ordered Ba0.5Ca0.5F2 [Pnma, #62] | r²SCAN | volume: 14.8 Å³/atom
beryllium nickel fluoride BeNi2F9 [P1, #1] | r²SCAN+U | volume: 10.8 Å³/atom
yttrium magnesium nickel antimonide Y2MgNi3Sb3 [Imm2, #44], spin polarization neglected | r²SCAN | volume: 20.4 Å³/atom
Pt4AlSi [I41/amd] | r²SCAN | volume: 15.7 Å³/atom
Lu4BiO4I [Cmmm] | optB86b-vdW | volume: 18.5 Å³/atom
lithium copper arsenide Li5CuAs2 [Pmmn, #59] | r²SCAN+rVV10 | volume: 15.2 Å³/atom
titanium manganese silicide Ti2MnSi2 [C2/m, #12] | r²SCAN | volume: 14.4 Å³/atom
Bi2Th3O7Te2 [P-3m1, #164] | r²SCAN+rVV10 | volume: 18.9 Å³/atom